First-principles data

1. N on O's site in amorphous InGaZnO4, charge -1, as a nitride ion, with N bonded to Ga at 1.86 Å, Ga at 1.87 Å, In at 2.16 Å: r2SCAN (remark: a learned potential made the glass) harmonic frequency of the defect's highest localized mode with the host clamped 722 1/cm, net Bader charge of that nitrogen atom -1.57 e